{"formula": "S at the Σ17 [001] (530) STGB in Mo (bcc)", "case": "interstitial, 3.46 solute atoms/nm²", "xc": "PBEsol + Landauer transport", "remark": "the same calculation in r2SCAN missed its lab check on pure metals' clean boundaries; the solute changed the boundary's structure; may not be converged", "specific resistance added to the clean boundary's [fΩ m²]": 0.128, "specific resistance [fΩ m²]": 0.939, "mean electron reflection probability [%]": 53.7, "Landauer conductance per area [×10¹⁵ S/m²]": 0.5721}
{"formula": "Cl solutes at the asymmetric Σ75 52.2° (3 -4 0)/(2 -11 10) interface in fcc Cu", "case": "most stable arrangement found, 4.17 solute atoms per nm²", "xc": "PBEsol + Landauer transport", "remark": "the same calculation in r2SCAN missed its lab check on pure metals' clean boundaries; the solute changed the boundary's structure", "specific resistance added to the clean boundary's [fΩ m²]": 0.571, "specific resistance [fΩ m²]": 0.766, "mean electron reflection probability [%]": 47.2, "Landauer conductance per area [×10¹⁵ S/m²]": 0.6167}